wurtzite GaN, Hᵢ–Sn_Ga pair, net spin 1 μB at charge +1 and 0 μB at charge 0, in a metastable form at charge 0
functional: r²SCAN
remark: one charge is never the lowest (negative U)
generalised configuration coordinate offset ΔQ between the +1 and 0 charge states: 2.09 amu^½ Å
maximum atomic displacement between charge states +1 and 0: 0.28 Å

Si dangling bond backed by two Si and one O near the SiO₂/Si₀.₇₅Ge₀.₂₅(001) interface, with the Si₀.₇₅Ge₀.₂₅ strained to Si, 0.7 Å into the Si0.75Ge0.25 from interface 2, total charge 0, reaction: Si• + H2O → Si-OH + H
functional: LC-ωPBE + transition-state theory with a kT/h prefactor
remark: one path at one site in one model; the bonds that change differ from those named; the released atom ends up bonded, not free; an end point may not be fully relaxed; only one step of a longer route, starting from an intermediate; not checked against measurements
log10 of the ZPE-corrected reverse rate constant in s⁻¹ at 125 °C: -1.4
log10 of the ZPE-corrected reverse rate constant in s⁻¹ at 400 °C: 4.7